Calculated properties

InRh4Ti3 (Pmma) | r2SCAN | volume-normalised absorption cross-section of a small spherical particle in water over 400–700 nm 8.6 μm²/μm³ | volume-normalised absorption cross-section of a small spherical particle in water over 700–1350 nm 5.7 μm²/μm³
Sc4P3 (I-43d) | r2SCAN | volume-normalised absorption cross-section of a small spherical particle in water over 400–700 nm 15 μm²/μm³ | volume-normalised absorption cross-section of a small spherical particle in water over 700–1350 nm 9.7 μm²/μm³
Ir2RhFe (I4/mmm) | r2SCAN | volume-normalised absorption cross-section of a small spherical particle in water over 400–700 nm 7.2 μm²/μm³ | volume-normalised absorption cross-section of a small spherical particle in water over 700–1350 nm 2.4 μm²/μm³
TiP2 (P4/nmm) | r2SCAN | volume-normalised absorption cross-section of a small spherical particle in water over 400–700 nm 8.9 μm²/μm³ | volume-normalised absorption cross-section of a small spherical particle in water over 700–1350 nm 3.3 μm²/μm³
Sc2OsZn (P4/mmm) | r2SCAN | volume-normalised absorption cross-section of a small spherical particle in water over 400–700 nm 13 μm²/μm³ | volume-normalised absorption cross-section of a small spherical particle in water over 700–1350 nm 7.9 μm²/μm³
ordered Ta0.5Nb0.5Fe2 (F-43m) | r2SCAN | volume-normalised absorption cross-section of a small spherical particle in water over 400–700 nm 11 μm²/μm³ | volume-normalised absorption cross-section of a small spherical particle in water over 700–1350 nm 4.0 μm²/μm³
NiWHf2 (P4/mmm) | r2SCAN | volume-normalised absorption cross-section of a small spherical particle in water over 400–700 nm 15 μm²/μm³ | volume-normalised absorption cross-section of a small spherical particle in water over 700–1350 nm 5.2 μm²/μm³
ZnIrTi4 (C2/m) | r2SCAN | volume-normalised absorption cross-section of a small spherical particle in water over 400–700 nm 13 μm²/μm³ | volume-normalised absorption cross-section of a small spherical particle in water over 700–1350 nm 3.6 μm²/μm³